Calculations on a surface Zn atom (bonded to 3 O, and to O of the adsorbate; 2.7 Å below the adsorbate-free surface's top heavy atom) beside intact adsorbed H2O2 on bare amorphous InGaZnO4 (coverage 0.86 per nm²) with HSE06 ΔSCF on r2SCAN+rVV10 geometries (remark: its lab check passed, but had no case like this; one small patch, and a learned potential made the glass; at best metastable, as a reacted form is lower) yield a Zn 2p3/2 binding energy shift relative to the substrate peak of 0.12 eV.